DFT results

Task: estimate the GGA-PBEsol result for Ga3Al2N4As (R3m, No. 160) (remark: doubtful).
Answer: electronic DOS in a window of about ±0.2 eV centered on the Fermi energy 0.138 states/eV per atom

Task: estimate the PET-MAD-S 1.6 (machine-learned potential) result for HgBe2SSe2 (P3m1, No. 156).
Answer: softest optical mode frequency at q = 0 (negative if unstable) 36.23 1/cm

Q: What does r²SCAN give for ZrSnPtSe6 (Cm)?
A: The electron effective mass is 0.75 m₀.

Q: What does PET-OMat-S (machine-learned potential) give for SrRuIrSe6 (P312, No. 149)?
A: The E_form is -0.47 eV atom⁻¹.

Task: estimate the HSE result for InGa6As5Sb2 (Imm2, No. 44) (at 1.5 GPa).
Answer: theoretical Eg (direct) 0.686 eV

Task: estimate the rMS-RPBEl result for BaPdBiO6 (P312, No. 149).
Answer: E_form -0.97 eV atom⁻¹

Task: estimate the mBEEF result for SrSbNO2 (Ima2, No. 46).
Answer: theoretical energy band gap 0.49 eV

Task: estimate the r2SCAN+D4 result for Zn2GaPN4 (I-4) (+3% biaxial strain in the (001) plane, other dimensions held).
Answer: theoretical Eg (direct) 3.067 eV

Q: What does PET-OMat-S (machine-learned potential) give for Mg2La3Ag (P4/mmm, No. 123)?
A: The bulk modulus is 37 GPa.

Q: What does HSE12s give for Ni2PdIn (P4/mmm)?
A: The theoretical energy band gap is 0.00 eV.

Q: What does rev-vdW-DF2 give for Sn3S4Se2 (C2/m)?
A: The E_form is -0.39 eV atom⁻¹.

Task: estimate the r²SCAN result for TiZrIn (I4mm, No. 107).
Answer: crystallographic density Dx 6.804 g cm⁻³, mean nearest-neighbour (NN) spacing 2.935 angstrom, cell parameter a 3.417 angstrom, c 10.61 angstrom and ⟨d⟩ from the Ti site to its 12 NNs 3.101 angstrom

Task: estimate the vdW-DF-cx result for Pd9AlIn2 (Immm, No. 71).
Answer: electronic DOS in a window of about ±0.4 eV centered on the Fermi energy 0.542 states/eV per atom

Q: What does HSE give for full-Heusler MnCo2Sn (+3% biaxial strain in the (001) plane) (remark: doubtful; without LO-TO splitting)?
A: The maximum zone-center phonon frequency (no LO-TO splitting) is 214 1/cm.

Q: What does PBE0 give for MgSn2S2Se (I4/mmm, No. 139)?
A: The threshold energy for strong absorption (10 per micrometer) is 2.175 eV, the reflectivity R(λ = 589 nm) is 37.52 %, the real refractive index (589 nm) is 4.141, the optical extinction coefficient at a wavelength of 589 nm is 0.285, the real refractive index (193 nm) is 1.547 and the optical extinction coefficient at a wavelength of 193 nm is 1.943.

Task: estimate the SevenNet-l3i5 (machine-learned potential) result for YPbO2Cl (I4mm, No. 107).
Answer: softest optical mode frequency at q = 0 (negative if unstable) 32.42 1/cm